Compound & Symmetry & Case & Functional & Remark & Result & observed \\
\hline
ordered Cd$_{0.2}$Mg$_{0.8}$O & Cm, No. 8 & - & GGA-PBE & doubtful & hole conductivity effective mass (directional harmonic mean) 2.181 m_0 & - \\
Mg$_3$Cd$_3$Zn$_2$O$_8$ & Pmm2, No. 25 & - & GGA-PBE & - & atomic volume 11.3 Å³/atom & - \\
wurtzite MgTe & P63mc & - & GGA-PBEsol & - & static dielectric constant κ 7.9 & static permittivity 6.1 (β, wurtzite) \\
TiGeSi & F222, No. 22 & - & GGA-PBE & - & formation energy -0.46 eV per atom & - \\
HFeO$_2$ & P$\bar{1}$, No. 2 & - & GGA-PBEsol & - & unit-cell edge length a 3.084 angstrom; b-axis lattice constant 3.756 angstrom; c-axis lattice parameter 6.174 angstrom; ρ$_{calc}$ 4.262 g/cm³; mean nearest-neighbor separation 1.568 angstrom; smallest first-neighbour distance of hydrogen 1.209 angstrom & HFeO2 (goethite (α), Pnma): density 4.3 g/cm³ (natural mineral) \\
TaWSe$_4$ & P$\bar{6}$m2, No. 187 & +1.5% biaxial strain in the (0001) plane, other dimensions held & r²SCAN & - & calculated VBM–CBM gap 0.00 eV & - \\
Cu$_6$InSn & P4/mmm, No. 123 & - & r²SCAN & - & atomic volume 13.9 Å³/atom & - \\
BaGa$_2$As$_2$ & P2$_1$/c, No. 14 & -1.5% biaxial strain in the (010) plane & GGA-PBEsol & - & hole conductivity effective mass (directional harmonic mean) 0.438 m_0; energy difference ΔE with respect to the unstrained lattice 3.404 meV per atom; mean in-plane stress σ$_∥$ (positive = tensile) -1.446 GPa & - \\
PbSnO$_2$S & P4/mmm, No. 123 & - & MACE-MPA-0 (machine-learned potential) & - & atomic volume 17.8 Å³/atom & - \\
Mn$_2$NiAuSb$_2$ & R3m, No. 160 & - & GGA-PBEsol & - & formation energy -0.02 eV per atom & - \\
LiTl$_2$Bi$_3$Se$_6$ & C2/m, No. 12 & -0.75% biaxial strain in the (010) plane & PET-OMat-S (machine-learned potential) & - & energy difference ΔE with respect to the unstrained lattice 0.640 meV per atom; mean in-plane stress σ$_∥$ (positive = tensile) -0.483 GPa & - \\
HfZrTiN$_3$ & C2/m, No. 12 & +0.5% biaxial strain in the (001) plane & GGA-PBE & - & density of states within about 0.4 eV of the Fermi energy 0.321 states/eV per atom & - \\